Computed values

compound, space group, system, functional, remark, core-level P 2p binding-energy shift (relative to the perfect crystal) [eV]
zincblende InP, "F4̄3m, cubic", "Be replacing In neighboring a P-on-In antisite defect, charge -1, atom: P with 4 P at 2.29 to 2.85 Å, part of the defect", HSE06 ΔSCF on r2SCAN geometries, "such values missed their lab check, which had only other elements; one k-point can split like atoms by about 0.3 eV", 1.36